Computed values

monoclinic ZrO2, space group P21/c, doped with yttrium (6.25% of cation sites) and containing 1.56% compensating oxygen vacancies, stress-free, Zr30Y2O63 SQS supercell, one configuration by DFT (LDA) (remark: not checked against measurements) => energy above the polar orthorhombic phase (Pca2_1) -29.2 meV per formula unit
elementary step PH2* → PH* + H* on Si-terminated MoSi2(10-11) (hexagonal phase) by harmonic transition-state theory on optB88-vdW//rev-vdW-DF2 (remark: the same calculation in rev-vdW-DF2 missed its lab check on barriers; the surface itself rearranges; the saddle is mainly another motion than the bond's breaking) => log10 kf(200 °C) in s⁻¹ 5.6, log10 kf(300 °C) in s⁻¹ 6.9, log10 kf(400 °C) in s⁻¹ 7.9
reaction Ti(CH3)2(Cp)* → Ti(CH3)2* + (Cp)* on Al-terminated Al3Ti(110) by rev-vdW-DF2 (remark: this method missed its lab check; only an estimate, as no saddle converged) => ETS − EIS, with the adsorbed reactant as initial state 1.19 eV
gas-phase dissociation GaMe(NHtBu) → Ga(NHtBu) + CH3 by B2GP-PLYP-D3(BJ)//ωB97X-D3(BJ) (remark: not checked against measurements) => D_0 1.08 eV
HfO2 (polar orthorhombic, No. 29) doped with In and Ta on 3.12% and 3.12% of the cation sites respectively, stress-free, single Hf30InTaO64 special quasirandom structure, lowest-barrier path found without constraints for polarization reversal in 32 formula units by DFT (PBEsol) (remark: not checked against measurements) => polarisation switching barrier 58.4 meV per formula unit
gas-phase dissociation La(OMe)3 → La(OMe)2 + OCH3 by r2SCAN-D4//ωB97X-D3(BJ) (remark: not checked against measurements) => D_0 4.37 eV
Nd-doped antipolar orthorhombic Pbca ZrO2 with 6.25% Nd on the cation sites and 1.56% charge-compensating O vacancies on the O sites, stress-free, Zr30Nd2O63 SQS supercell, one configuration by DFT (LDA) (remark: not checked against measurements) => energy above the polar orthorhombic phase (Pca2_1) -7.1 meV per formula unit
gas-phase reaction Sc(SiMe3)3 → Sc(SiMe3)2 + SiMe3 by ωB97M-V//PBE0-D3(BJ) (remark: not checked against measurements) => bond-breaking enthalpy at 298 K 208.6 kJ/mol, Gibbs free energy of reaction at 298 K and 1 bar 153 kJ/mol, Gibbs free energy of reaction at 500 K and 1 bar 113 kJ/mol, Gibbs free energy of reaction at 700 K and 1 bar 72 kJ/mol